DFT results

- P substituting for Si in plane 4 (site 8, 4 Si neighbors) at the a-Ti0.50Si0.50/Si interface, wide sample 1: r²SCAN volume added by the dopant -3.73 Å³, energy left once the dopant is taken out 3e-05 eV, volume change left once the dopant is taken out, in size 0.063 Å³
- (21-30) Ru grain boundary containing one O atom in each of interstitial voids 1 and 2: HSE06 (on a learned potential's structure, coarse mesh) segregation energy per defect -2.02 eV, boundary energy -0.1 J/m²